Calculated properties

gaseous SnF(OH)3⁻ (doublet, anion of: fluorotrihydroxotin) was studied in ωB97X-D3(BJ), where its Hirshfeld charge on the Sn atom equals 0.41 e, its Hirshfeld charge on the F atom equals -0.42 e, its least positive Hirshfeld charge on one hydroxo ligand equals -0.33 e, its most positive Hirshfeld charge on one hydroxo ligand equals -0.32 e, its Hirshfeld spin population on the Sn atom equals 0.61 and its Hirshfeld spin population on the F atom equals 0.11.
The reaction H* + H* → H2(g) (recombinative desorption) at two neighbouring top atoms (Ga-H and Ga-H) on H-covered GaN(0001), with one Si atom in the nearest like top site that isn't bonded to the site (0.75 ML H coverage, 1.05 nm² surface cell) was studied in RPBE//r2SCAN+rVV10 (remark: r2SCAN+rVV10 missed its lab check on barriers; its electronic state is in doubt), where its overall barrier (largest rise from any state to a later one, desorption included) equals 1.84 eV.
An H atom (neighbours Ga at 1.55 Å (which has 4 O); nearest O at 2.55 and 2.63 Å) at interstitial H (charge -1; as H on metal; nearest metals Ga at 1.6 Å, In at 2.6 Å, Zn at 2.7 Å, In at 3.4 Å and Ga at 3.6 Å) in InGaZnO4 in a low-density amorphous state at 4.75 g/cm³ was studied in DFT (r2SCAN) (remark: such values missed their lab check, which had only other elements; a learned potential made the glass; usually not the lowest form at this charge), where its quadrupole coupling C_Q of ²H equals 0.070 MHz and its field-gradient asymmetry η equals 0.10.
Within PBEsol + transition-state theory with r2SCAN vibrations, SiY (space group Cmcm) (0.2 at.% Si-rich) (remark: the same calculation in r2SCAN missed its lab check on diffusion in compounds; a lower path may exist) is found to have a Arrhenius activation energy at 300 °C of the net-transport (not tracer) diffusivity of whole formula units (along c) of 2.35 eV, a log10 of the net-transport (not tracer) diffusivity of whole formula units in cm²/s at 100 °C (along c) of -37.0, a log10 of the net-transport (not tracer) diffusivity of whole formula units in cm²/s at 300 °C (along c) of -25.9 and a log10 of the net-transport (not tracer) diffusivity of whole formula units in cm²/s at 400 °C (along c) of -22.8.
Within ωB97M-V//ωB97X-D3(BJ), the gas-phase dissociation c-C4HF7 → C4HF6 (SMILES F[C]1C(F)C(F)(F)C1(F)F) + F (parent molecule: heptafluorocyclobutane) (remark: not checked against measurements) is found to have a bond dissociation energy at 0 K of 4.93 eV.
the gas-phase reaction Zr(OMe)4(PMe3) → Zr(OMe)4 + PMe3 was studied in PBE0-D3(BJ) (remark: not checked against measurements), where its bond dissociation enthalpy at 298 K equals 47.4 kJ/mol and its reaction entropy at 298 K and 1 bar equals 139 J/(mol K).
The recoil ejection of SiCl from the surface of Si(111) with a monolayer of Cl in on-top sites (one per top-layer Si) (kick 25° from the outward normal at a random open azimuth to the group SiCl as a whole, which has 3 Si-Si bonds to the surface and whose Si lies 2.06 Å below the highest atom, 1.15 nm² cell at 0 K, one trajectory after a recoil of 9.819 eV) was studied in r2SCAN molecular dynamics, where its force pulling the SiCl back (at 115.02 fs) equals 1.17 eV/Å, its force pulling the SiCl back (at 142.56 fs) equals 0.76 eV/Å, its force pulling the SiCl back (at 176.41 fs) equals 0.18 eV/Å and its force pulling the SiCl back (at 214.72 fs) equals 0.03 eV/Å.
the gas-phase dissociation SiH2(iBu)⁺ → SiH2⁺ + iBu was studied in ωB97M-V//ωB97X-D3(BJ) (remark: not checked against measurements), where its dissociation energy at 0 K equals 4.94 eV.
CH2CC(ads) → CHCC(ads) + H(ads) on the W(110) surface was studied in r2SCAN+rVV10//rev-vdW-DF2 (remark: not checked against measurements), where its reaction energy (each species adsorbed separately) equals -0.48 eV.
Within ωB97M-V//r2SCAN+rVV10, NbCl5 adsorbed at the hydroxylated (001) surface of anatase TiO2, with a terminal OH density of 4.7 nm⁻² (coverage 0.78 × 10¹⁴ cm⁻², molecular state) (remark: not checked against measurements; the real surface's reconstruction is left out) is found to have an adsorption energy (negative if bound) of -1.50 eV.
An O atom (bonded to 2 Ga and 1 Zn; 2.61 Å from the defect) at interstitial H (charge +1; as a hydroxyl; nearest metals Zn at 2.4 Å, Zn at 2.5 Å, Zn at 2.7 Å, Ga at 3.1 Å and Ga at 3.1 Å) in amorphous In-Ga-Zn oxide (In:Ga:Zn = 1:2:1) was studied in DFT (r2SCAN) (remark: such values missed their lab check; a learned potential made the glass), where its quadrupole coupling C_Q of ¹⁷O equals 5.92 MHz and its field-gradient asymmetry η equals 0.55.
Within rev-vdW-DF2, the surface reaction SiCl2F* → SiCl2* + F* on the Si-terminated PtSi(011) surface (axes b < a < c) (remark: this method missed its lab check) is found to have an activation barrier from the adsorbed reactant of 0.62 eV.
The reaction Si-O + NH3 → Si-NH2 + H-O of one molecule with one Si-O bond in Si2N2O in the amorphous state (one representative site, d(Si–O) = 1.61 Å, ∠Si–O–Si = 163°, attacked Si bound to 1 O + 3 N, leaving O to 2 Si) was studied in r2SCAN+rVV10 (remark: a learned potential made the glass; other bonds change too), where its zero-point correction to the energy of the molecule beside the bond before it reacts (relative to the free gas and the empty glass) equals 0.18 eV and its zero-point correction to the reaction energy (from the free gas and the empty glass) equals 0.15 eV.
Within HSE06 on r2SCAN geometries, a Zn atom (neighbours O at 1.90, 1.98, 1.99 and 2.09 Å; nearest metal Zn at 2.66 Å; 2.4 Å from the defect) at interstitial H (charge 0; as H on metal; nearest metals Zn at 1.7 Å, Zn at 1.8 Å, Zn at 2.4 Å, Zn at 2.7 Å and Zn at 3.4 Å) in a-Ga-Zn-O (cation ratio Ga:Zn = 1:5) (remark: a learned potential made the glass; the structure isn't a minimum in HSE06; this form is never the stable one in HSE06) is found to have a net s spin on the atom (in its PAW sphere) of -0.004 electrons, a net p spin on the atom (in its PAW sphere) of -0.005 electrons and a net d spin on the atom (in its PAW sphere) of 0.000 electrons.
Interstitial Ag in Mo2N (space group I41/amd) was studied in DFT (r2SCAN), where its Bader charge of Ag equals -0.54 e, its magnetic moment of Ag equals 0.0 μB, its relaxation volume equals 20.5 Å³, its shortest Ag-Mo distance equals 2.40 Å and its shortest Ag-N distance equals 2.84 Å.
Within DFT (LDA), rock-salt MgO with 4 Be for Mg in 16 formula units (one quasi-random cell, (111) film clamped to the lattice of TiN, space group P1, pseudocubic axes a ≤ b ≤ c) (remark: the same calculation in PBEsol on the r2SCAN+rVV10 structure missed its lab check; for one orientation of the dopants) is found to have an optical permittivity along a of 3.15, an optical permittivity along b of 3.16 and an optical permittivity along c of 3.14.
a 5-layer stack of GaS in AbbA BccB CaaC AbbA BccB stacking (bottom-up stacking notation, uppercase anions) was studied in rev-vdW-DF2 with spin-orbit coupling (remark: not checked against measurements), where its conduction band minimum relative to the vacuum above (at Γ) equals -4.222 eV, its share of the conduction band minimum on layer 1 from the bottom equals 18 %, its share of the conduction band minimum on layer 2 from the bottom equals 28 %, its share of the conduction band minimum on layer 3 from the bottom equals 26 %, its share of the conduction band minimum on layer 4 from the bottom equals 18 % and its share of the conduction band minimum on layer 5 from the bottom equals 9 %.
An O atom (neighbours In at 2.08 Å (which has 5 O), In at 2.16 Å (5 O), In at 2.17 Å (7 O), In at 2.38 Å (7 O); 2.75 Å from the defect) at an O vacancy (charge +1; the missing O was bonded to 4 In; nearest metals In at 1.9 Å, In at 2.1 Å, In at 2.3 Å, In at 2.5 Å and Ga at 3.4 Å) in a-In-Ga-O (cation ratio In:Ga = 2:1) was studied in HSE06 on r2SCAN geometries (remark: a learned potential made the glass; it may ionize in a larger cell; this form is never the stable one in HSE06), where its net s spin on the atom (in its PAW sphere) equals 0.004 electrons and its net p spin on the atom (in its PAW sphere) equals 0.032 electrons.
gaseous Co(Me-amd)2 (Me-amd: N,N'-dimethylacetamidinate) was studied in PBE0-D3(BJ) (remark: a ground state's spin is unsure), where its energy of the doublet relative to the quartet equals 25.1 kJ/mol.
C on O's site next to Zr on Si's site in α-quartz SiO2 (space group P3221) (charge +2, atom: O with 1 C at 1.27 Å and 1 Si at 1.73 Å, 1.3 Å from the defect) was studied in HSE06 ΔSCF on r2SCAN geometries (remark: such values missed their lab check), where its core-level O 1s binding-energy shift (relative to the perfect crystal) equals 3.65 eV.
PF3⁺ formation by elimination of neutral Ru(PF3) from gas-phase Ru(PF3)2⁺ was studied in ωB97M-V//ωB97X-D3(BJ) (remark: not checked against measurements), where its dissociation energy at 0 K equals 5.80 eV.
Within transition-state theory with Eckart tunneling on r2SCAN-D4//ωB97X-D3(BJ), the abstraction reaction AlCl3 + SiCl3 → AlCl2 + SiCl4 in the gas phase is found to have a log10 of the rate constant in cm³ molecule⁻¹ s⁻¹ (100 °C, high-pressure limit) of -19.7, a log10 of the rate constant in cm³ molecule⁻¹ s⁻¹ (200 °C, high-pressure limit) of -18.7, a log10 of the rate constant in cm³ molecule⁻¹ s⁻¹ (300 °C, high-pressure limit) of -18.1 and a log10 of the rate constant in cm³ molecule⁻¹ s⁻¹ (400 °C, high-pressure limit) of -17.6.
An O atom (bonded to 2 In and 1 Zn; 3.55 Å from the defect) at interstitial H (charge -1; as H on metal; nearest metals In at 1.9 Å, In at 2.0 Å, Ga at 2.8 Å, In at 3.0 Å and In at 3.1 Å) in amorphous oxide with a metal composition of In:Ga:Zn = 4:1:1 was studied in LAK on r2SCAN geometries (remark: such values missed their lab check; a learned potential made the glass; usually not the lowest form at this charge; the sign means little, as η is near 1), where its quadrupole coupling C_Q of ¹⁷O equals 3.77 MHz.
Within DFT (r2SCAN), a Zn atom (neighbours O at 1.90, 1.97, 2.00 and 2.06 Å; nearest metal Zn at 3.18 Å; 2.22 Å from the defect) at interstitial H (charge +1; as a hydroxyl; nearest metals Zn at 2.2 Å, Zn at 2.6 Å, In at 2.6 Å, In at 2.7 Å and In at 2.8 Å) in amorphous In-Ga-Zn oxide (In:Ga:Zn = 4:2:3) (remark: not checked against measurements; a learned potential made the glass; without the cell's charged background, about 0.2 eV higher per unit of positive charge; with the core hole its sign may differ) is found to have an initial-state Zn 1s binding-energy shift (relative to its element's mean in the defect-free film) of -0.02 eV and an initial-state Zn 1s binding-energy shift (relative to the same atom without the defect) of 0.40 eV.
Within HSE06-D3(BJ)//r2SCAN+rVV10, the etch step *Hf + *OH + HBr(g) → *Hf-Br + H2O(g) (HBr turning OH into H2O) on aminated monoclinic HfO2(001), with 3.8 bridging NH2 and 3.8 bridging OH per nm² (1.06 nm² cell) (remark: not checked against measurements; a lower path may exist; other bonds change too; the surface is metastable, as it has a lower form) is found to have a reverse barrier (from the adsorbed products) of 1.37 eV and an overall barrier (largest rise from any state to a later one, desorption included) of 2.14 eV.
1.3 nm⁻² HF adsorbed on β-Si3N4(0001) with 6.0 nm⁻² NH2 and 6.0 nm⁻² NH (1.50 nm² surface cell) was studied in RPBE//r2SCAN+rVV10, where its shift of the vacuum level from the unmodified surface (against the potential deep in the slab) equals 0.44 eV.
Y-substituted wurtzite Al0.67Sc0.33N (16.7% cation-site substitution) ((0001) thin film under +3% biaxial strain, one quasirandom Al24Sc16Y8N48 supercell) was studied in HSE06 on r2SCAN+rVV10 geometries (remark: this method missed its lab check), where its theoretical band gap (counting any defect levels) equals 3.1 eV.
Within ωB97M-V//ωB97X-D3(BJ), F atom elimination from WFCl5 upon gas-phase electron capture to leave the WCl5⁻ anion (remark: not checked against measurements; far from the other functionals) is found to have a thermochemical threshold energy at 0 K of 0.00 eV.
gaseous MoCp(CO)2(NO) (name: dicarbonyl(cyclopentadienyl)(nitrosyl)molybdenum) was studied in B2GP-PLYP-D3(BJ)//ωB97X-D3(BJ) (remark: not checked against measurements), where its vertical electron affinity equals -0.23 eV.
An O atom (neighbours Ga at 1.88 Å (which has 4 O), Ga at 2.05 Å (5 O), In at 2.27 Å (6 O), In at 2.44 Å (6 O); 3.56 Å from the defect) at interstitial H (charge -1; as H on metal; nearest metals In at 1.9 Å, In at 2.0 Å, Ga at 2.6 Å, In at 2.9 Å and Ga at 3.4 Å) in amorphous In-Ga oxide (In:Ga = 1:1) was studied in DFT (r2SCAN) (remark: such values missed their lab check; a learned potential made the glass; usually not the lowest form at this charge; includes a lasting rearrangement of the glass; the sign means little, as η is near 1), where its quadrupole coupling C_Q of ¹⁷O equals -3.78 MHz and its field-gradient asymmetry η equals 0.92.
A tin–magnesium defect pair (Sn_Zn–Mg_Zn) in wurtzite OZn (space group P63mc) (charge +2, atom: Sn with 4 O at 1.97 to 1.99 Å, part of the defect) was studied in r2SCAN ΔSCF (remark: such values missed their lab check, which had only other elements), where its core-level Sn 3d binding-energy shift (relative to Sn on Zn's site at charge +2) equals 0.00 eV, its initial-state part of the Sn 3d shift (relative to Sn on Zn's site at charge +2) equals -0.01 eV and its final-state (screening) part of the Sn 3d shift (relative to Sn on Zn's site at charge +2) equals 0.01 eV.
*AlClI → *AlCl + *I on Al3Ta(110) (Al-terminated) was studied in harmonic transition-state theory on RPBE//rev-vdW-DF2, where its log10 of the forward rate constant in s⁻¹ (200 °C) equals 7.6, its log10 of the forward rate constant in s⁻¹ (300 °C) equals 8.4, its log10 of the forward rate constant in s⁻¹ (400 °C) equals 9.1 and its log10 of the backward rate constant in s⁻¹ (300 °C, per site at unit coverages) equals 11.2.